LAK on r2SCAN geometries predicts that an O atom (bonded to 3 In; 3.18 Å from the defect) at an O vacancy (charge +2; the missing O was bonded to 3 In and 1 Ga; nearest metals In at 2.3 Å, In at 2.4 Å, Ga at 2.4 Å, In at 2.5 Å and Ga at 3.7 Å) in amorphous In-Ga-Zn oxide (In:Ga:Zn = 3:2:1) (remark: such values missed their lab check; a learned potential made the glass) has a C_Q(¹⁷O) of 4.40 MHz.

DD-r2SCAN predicts that the complex formed by a Na atom occupying a Ca lattice site and a F vacancy in cubic calcium difluoride (CaF2) (Fm-3m) (charge-state-specific ground-state geometry) (remark: not checked against measurements) has a (0/-) thermodynamic transition level above the valence band edge of 10.66 eV, a linear pressure coefficient of ε(0/-1) − E_VBM of 35 meV/GPa and a ∂(E_CBM − ε(0/-1))/∂P of 36 meV/GPa.

RPBE//rev-vdW-DF2 predicts that Co(CO)3(NO)* → Co(CO)3* + NO* on the Co/Si-terminated CoSi(100) surface with 20.5 preadsorbed Co atoms/nm² (slab cell with a surface area of 1.17 nm²) has an ETS − E(gas-phase reactant) of -1.22 eV.

r2SCAN predicts that a Si dangling bond (backed by two O and one Si) with Sb in place of the Si near the interface of SiO2 on Si(001) (model 2) (0.9 Å into the amorphous SiO2 from interface 1) (remark: one site in one model; shallow levels aren't counted) has an equilibrium charge state for any Fermi level position in the Si gap of 0.00 e.